r²SCAN+rVV10 with HSE06 band edges predicts that cubic ZnSe(111)A on top of trigonal CaZn$_2$As$_2$(0001) has a band offset VBM(ZnSe) − VBM(CaZn$_2$As$_2$) of -1.20 eV and a band offset CBM(ZnSe) − CBM(CaZn$_2$As$_2$) of -0.07 eV.